Calculated properties

InAl$_{3}$BiAs$_{3}$ in Pm, #6 by r²SCAN -> lowest q = 0 optical phonon frequency ν$_{opt}$ (minus sign if imaginary) 41.99 1/cm
ordered KCl$_{0.2}$I$_{0.8}$ in Immm, #71 by PBEsol -> transverse sound velocity v$_{t}$ of the polycrystalline aggregate 1.485 km s⁻¹, θ$_{D}$^el 143.5 K
Mg$_{7}$Ga in Fm$\bar{3}$m, #225 by LDA -> formation energy per atom -0.03 eV atom⁻¹
Ga8As7Sb in P-4m2, on the lattice of In8As7Sb by r²SCAN -> average nearest-neighbor distance ⟨d$_{NN}$⟩ 2.646 angstrom, average distance from the Ga site to its 4 nearest neighbors 2.671 angstrom
Ba$_{3}$CdN$_{2}$O in P4/mmm, #123 by r²SCAN -> conduction-band effective mass 0.52 m₀
Ca$_{3}$ZnAl$_{3}$Cd$_{2}$ in P$\bar{6}$2m, #189 by SevenNet-0 (machine-learned potential) (remark: doubtful: it relaxed to a cell whose proportions differ from the given one's by over 8%) -> bulk modulus B$_{0}$ 44 GPa
CaF2 in Fm-3m by HSE06 -> calculated lowest direct band-gap energy E$_{dir}$ 9.652 eV [experiment: smallest direct gap 11.7 eV (fluorite, single crystal, Γ15-Γ1 interband transition, above exciton peak, reflection spectra)]
Rb$_{2}$ZrClI$_{3}$Br$_{2}$ in Cm, #8 by r²SCAN -> lowest q = 0 optical phonon frequency ν$_{opt}$ (minus sign if imaginary) 16.65 1/cm, direction-averaged optical dielectric constant 3.455, directionally averaged long-wavelength refractive index 1.859
MgHgTe2 in Cm by PBEsol (remark: doubtful) -> direction-averaged optical dielectric constant 9.233, directionally averaged long-wavelength refractive index 3.038
Mg$_{3}$Zn$_{3}$SiO$_{8}$ in C2/m, #12 by optB88-vdW (remark: doubtful: it includes the strain energy of another functional's geometry) -> formation energy per atom -2.43 eV atom⁻¹
lanthanum oxybromide in P4/nmm, #129, P = 0.5 GPa by HSE06 -> lowest q = 0 optical phonon frequency ν$_{opt}$ (minus sign if imaginary) 87.12 1/cm
aluminum tetraoxycarbide in Cmc2$_{1}$, #36, +2% [010] uniaxial strain by PBEsol -> lowest q = 0 optical phonon frequency ν$_{opt}$ (minus sign if imaginary) 147.9 1/cm, direction-averaged optical dielectric constant 3.349, directionally averaged long-wavelength refractive index 1.830 [experiment: unstrained Al4CO4 (orthorhombic): refractive index 2.01 (at 589 nm, greatest principal value)]